Computed values

We ran GGA-PBEsol on a (001) slab of Al3Zn2 [Immm] (14.1 Å film) and found that its N(E) within ~0.2 eV of EF is 0.345 states/eV per atom.
We ran GGA-PBEsol on Si4C [I-4m2] and found that its N(E) within ~0.2 eV of EF is 0.108 states/eV per atom.
When IrSi2 [Fm-3m] is calculated with r²SCAN, the N(E) within ~0.2 eV of EF is 0.320 states/eV per atom and the average Fermi velocity is 8.628 10⁵ m/s.
When a (001) slab of tantalum digermanide [Fddd] (11.1 Å film) is calculated with GGA-PBE, the N(E) within ~0.2 eV of EF is 0.633 states/eV per atom.
When a (010) slab of alpha-zirconium monosilicide [Pnma] (5.7 Å film) is calculated with DFT-LDA, the N(E) within ~0.2 eV of EF is 0.439 states/eV per atom.
We ran GGA-PBEsol on TiWN2 [P-3m1] and found that its N(E) within ~0.2 eV of EF is 0.214 states/eV per atom.
We ran GGA-PBE on AlYSi [Cmcm] and found that its N(E) within ~0.2 eV of EF is 0.280 states/eV per atom.
When a (100) slab of SnNiRuSi [Pmn21] (3.7 Å film) is calculated with r²SCAN, the N(E) within ~0.2 eV of EF is 0.554 states/eV per atom.